crystal, symmetry, functional, result
Ba2Ni, P42/mnm, DFT (r2SCAN), mean net atomic charge of Ba from Bader analysis 0.79 e; mean net atomic charge of Ni from Bader analysis -1.58 e
Na2LiCrBr6, R3, r2SCAN+U+rVV10, 300 K effective density of valence-band states N_V 3.2e+20 cm^-3; energy offset ΔE to the next same-spin valence band 0.00 eV; separation of the valence-band edges of the two spin channels 0.06 eV
Cs₄ThO₄, #12, r2SCAN+rVV10 shifted to the HSE06 gap, direct-transition absorption onset at α = 1 × 10⁴ cm⁻¹ 3.57 eV; theoretical absorption edge offset above E_g 0.43 eV; direct-transition absorption onset at α = 10 × 10⁴ cm⁻¹ 4.18 eV; coefficient of direct absorption for 589 nm light 0.00 per μm; ideal solar cell efficiency for a 0.5 μm thick absorber with direct absorption only 0.9 %
K₂LiIrCl₆, #164, r2SCAN+rVV10, minimum iridium–chlorine bond distance d_min 2.36 Å; minimum lithium–chlorine bond distance d_min 2.50 Å; minimum potassium–chlorine bond distance d_min 3.30 Å
Bi2Ga2Cr2O9, Pbam, r2SCAN+U, principal component of the electric field gradient at the bismuth site -54.0 ×10²¹ V/m²; Bi quadrupolar asymmetry parameter η_Q 0.13; absolute value of the nuclear quadrupole coupling constant of bismuth 551 MHz; highest Bi NQR frequency 91.8 MHz; principal component of the electric field gradient at the gallium site -3.97 ×10²¹ V/m²; Ga quadrupolar asymmetry parameter η_Q 0.24
HfTaN3, Pnma, hybrid DFT (HSE06), theoretical E_g (direct) 0.53 eV; bandgap calculated with spin–orbit coupling (SOC) 0.55 eV; theoretical smallest direct gap including spin–orbit coupling (SOC) 0.55 eV
Mg₃IrAg, #63, DFT (r2SCAN), σ_abs/V for a small spherical nanoparticle in water at λ = 400–700 nm 21 μm²/μm³; σ_abs/V for a small spherical nanoparticle in water at λ = 700–1350 nm 4.3 μm²/μm³
HfOsSi, #189, DFT (r2SCAN), average interband ε₂ between 800 and 2500 nm 23